DFT results

DFT-PBEsol predicts that Y2SSe2 (Immm) has a formation energy from the elements of -1.96 eV atom⁻¹.
SCAN gives InNbCu4 (F-43m) a DOS within ~0.2 eV of E_F of 0.439 states/eV per atom, a spin polarisation of the electronic states near the Fermi level of 76.85 % and a largest on-site spin moment of 1.320 μ_B.
DFT-HSE06 predicts that Rh4S3OCl4 (P3m1, #156) (remark: doubtful) has a hole eff. mass (directional harmonic avg.) of 2.122 m0.
DFT-PBEsol gives Rb2TeO2F4 (I4/m) (-1.6% uniaxial strain along [001]) a cell volume per atom of 19.3 Å³/atom.
DFT-r2SCAN predicts that InGaN2 (P3m1, #156) (at 6 GPa) has a lattice parameter a of 3.322 Å, a length of lattice vector c of 5.457 Å, a ρ of 6.765 g/cm^3, an avg. NN distance r_NN of 1.975 Å, a minimum first-shell distance around In of 2.086 Å and a maximum distance from In to its first-shell neighbors of 2.151 Å.
HSE06+D3 predicts that C2BiO3 (C2/m, #12) (-2.4% biaxial strain in the (100) plane) has a maximum distance from Bi to its first-shell neighbors of 2.349 Å and a strain along the (100) plane normal of 2.023 %.
DFT-r2SCAN predicts that Nb4TiCN4 (P-6m2) has a cell volume per atom of 10.8 Å³/atom.
DFT-HSE06 gives BaZn2GeAl (I4mm, #107) (remark: without LO-TO splitting) a highest Γ-point phonon frequency of 282 1/cm.
MACE-MPA-0 (machine-learned potential) predicts that ZrV4W (F-43m, #216) has a cell volume per atom of 15.3 Å³/atom.
In experiments on unstrained BeO (P63mc), the band gap is 10.4 eV. PBEsol+D3(BJ) gives bromellite (beryllium oxide) (+2.25% shear strain between [1-100] and [11-20]) a calculated minimum vertical band gap of 7.645 eV.
SevenNet-l3i5 (machine-learned potential) gives Ca2AuCu (Fm-3m, #225) a polycrystalline P-wave velocity of 3.439 km s⁻¹, a v_t (polycrystal) of 1.797 km s⁻¹ and a Θ_D (elastic) of 209.0 K.
vdW-DF-cx gives Zn3SeTe2 (P3m1, #156) a formation energy from the elements of -0.39 eV atom⁻¹.
DFT-r2SCAN predicts that pyrite-type platinum pernitride (+1.5% uniaxial strain along [001], other dimensions held) has a total energy per atom referenced to zero strain of 4.766 meV/atom and an applied uniaxial stress (σ > 0 for tension) of 10.63 GPa.
DFT-PBEsol gives YCuOSe (P4/nmm) a hole eff. mass (directional harmonic avg.) of 0.526 m0, a Hill shear modulus of 41.53 GPa, a Hill Young's modulus E_H of 108.5 GPa, an elastic stiffness coefficient c11 of 191.5 GPa and an elastic stiffness coefficient c12 of 57.00 GPa.
DFT-HSE06 gives RhPdZnAl (P4mm, #99) (at 6 GPa) a cell volume per atom of 13.2 Å³/atom.
rev-vdW-DF2 gives IrAsSe (P213, #198) a cell volume per atom of 18.1 Å³/atom.
EAM (force field) gives PtCuAl2 (Fm-3m) a cell volume per atom of 13.9 Å³/atom.
DFT-PBEsol predicts that Co5Ni (P4/mmm, #123) has an elastic stiffness coefficient c13 of 193.6 GPa, an elastic stiffness coefficient c33 of 340.6 GPa, an elastic stiffness coefficient c44 of 171.1 GPa, a largest on-site spin moment of 1.673 μ_B, a Poisson's ratio ν_H in the Hill approximation of 0.288 and a polycrystalline P-wave velocity of 6.568 km s⁻¹.
DFT-PBEsol predicts that Cd6S5Se (C222) has a v_t (polycrystal) of 1.853 km s⁻¹ and a Θ_D (elastic) of 212.0 K.
DFT-r2SCAN gives K2BaSnI6 (R3, #146) a frequency of the lowest Γ-point optical mode (negative values denote imaginary frequencies) of 28.22 1/cm.
DFT-PBEsol gives B19 MoIr (Pmma, #51) an intrinsic resistivity at 300 K of 10.0 uOhm cm.
DFT-r2SCAN gives HfCuSn (P4/nmm) an intrinsic resistivity at 300 K of 24.1 uOhm cm.
r2SCAN+rVV10 gives ZrNbTiN3 (P-3m1, #164) a DOS within ~0.4 eV of E_F of 0.294 states/eV per atom.
DFT (LDA) predicts that Mg4STe3 (Amm2, #38) has a v_t (polycrystal) of 1.938 km s⁻¹ and a Θ_D (elastic) of 210.4 K.
DFT-r2SCAN predicts that WAu4 (R-3m, #166) has a DOS within ~0.2 eV of E_F of 0.488 states/eV per atom.
WC gives MgHf2Ti (P4/mmm, #123) a cell volume per atom of 20.5 Å³/atom.
r2SCAN+SOC predicts that CsRbAuF6 (Cm, #8) (+1% biaxial strain in the (010) plane) (remark: doubtful: the average over energy may be far from the value at the Fermi level itself, and can even change the other way) has a DOS within ~0.2 eV of E_F of 0.602 states/eV per atom.
DFT-HSE06 gives TiIrAl5 (P4/mmm) a Hill shear modulus of 71.61 GPa, a Hill Young's modulus E_H of 181.2 GPa, an elastic stiffness coefficient c11 of 247.7 GPa, an elastic stiffness coefficient c12 of 55.98 GPa, an elastic stiffness coefficient c13 of 78.11 GPa and an elastic stiffness coefficient c33 of 237.4 GPa.
DFT-PBEsol predicts that Ir2Al3 (I4/mmm) has a ρλ along the c-axis of 47.03 10⁻¹⁶ Ω m².
MS2 predicts that MoTiAl2 (P4/mmm, #123) has a cell volume per atom of 15.4 Å³/atom.
DFT-PBEsol gives Zn4SSe3 (Cm) (-1.5% biaxial strain in the (001) plane, other dimensions held) a frequency of the lowest Γ-point optical mode (negative values denote imaginary frequencies) of 51.64 1/cm, a direction-averaged optical dielectric constant of 7.039 and an orientationally averaged refractive index in the long-wavelength limit of 2.653.
vdW-DF3-opt2 predicts that Cd3NCl2I (Pm, #6) has a cell volume per atom of 26.9 Å³/atom.